At the PBEsol level, a 4-atom Pd cluster on θ-TaN(0001), with a full layer of NH in the places of the next N (lowest form found, unreacted with the surface) (remark: the same calculation in r2SCAN+rVV10 missed its lab check; an idealized termination) shows a binding energy per atom against isolated adatoms (positive if bound) of 1.06 eV, an energy to detach one atom as an isolated adatom of 1.93 eV, an energy per atom relative to the bulk metal of 2.08 eV and a binding energy per atom against free atoms (positive if bound) of 2.37 eV.